PET-MAD-S 1.6 (machine-learned potential) predicts that the (11-20) face of CHfNZr [P3m1] (slab thickness = 4.8 Å) has a surface energy of 3.0 J/m².

PET-OMAD-S (machine-learned potential) predicts that the (110) face of B1 yttrium nitride (slab thickness = 6.9 Å) has a surface energy of 2.2 J/m².

SevenNet-l3i5 (machine-learned potential) gives the (11-20) face of AlGa2N3 [P3m1] (slab thickness = 4.8 Å) a surface energy of 1.9 J/m².

GGA-PBE predicts that the (010) face of PtSi2Ti [Pmc2_1] (slab thickness = 6.6 Å) has a surface energy of 1.5 J/m².

r2SCAN+D4 gives the (001) face of CeO6Th2 [Immm] (slab thickness = 11.7 Å) a surface energy of 1.5 J/m².

GGA-PBEsol predicts that the (110) face of B2 MgSc [Pm-3m] (slab thickness = 7.6 Å) has a surface energy of 1.2 J/m².

GGA-PBE gives the (001) face of face-centered cubic ruthenium (slab thickness = 21.0 Å) a surface energy of 2.9 J/m².

r²SCAN gives the (110) surface of CdSiBi2 [I-42d] (4.6 Å film) a surface energy of 0.3 J/m².

PBE+D3(BJ) gives the (11-20) face of Mg2N2Sr [P-3m1] (slab thickness = 7.3 Å) (remark: doubtful: it includes the strain energy of another functional's geometry) a surface energy of 1.8 J/m².

PET-OMAD-S (machine-learned potential) predicts that the (010) surface of Ga3As2Sb [Imm2] (6.3 Å film) has a surface energy of 0.7 J/m².

PET-OMat-S (machine-learned potential) predicts that the (11-20) face of O3-NaO2Sc [R-3m] (slab thickness = 7.9 Å) has a surface energy of 1.4 J/m².

LDA gives the (100) face of tetragonal germanium dioxide (slab thickness = 4.4 Å) (remark: doubtful: it includes the strain energy of another functional's geometry) a surface energy of 1.3 J/m².

GGA-PBEsol predicts that the (11-20) face of AlInSb2 [R3m] (slab thickness = 9.1 Å) (remark: doubtful: it includes the strain energy of another functional's geometry) has a surface energy of 0.5 J/m².

GGA-PBEsol gives the (001) face of rock-salt scandium nitride [Fm-3m] (slab thickness = 13.6 Å) (remark: doubtful: it includes the strain energy of another functional's geometry) a surface energy of 1.4 J/m².

GGA-PBE gives the (100) face of GeSiTi [Fdd2] (slab thickness = 4.9 Å) a surface energy of 1.1 J/m².

LAK gives the (001) surface of rock-salt PbTe [Fm-3m] (6.4 Å film) (remark: doubtful: it includes the strain energy of another functional's geometry) a surface energy of 0.1 J/m².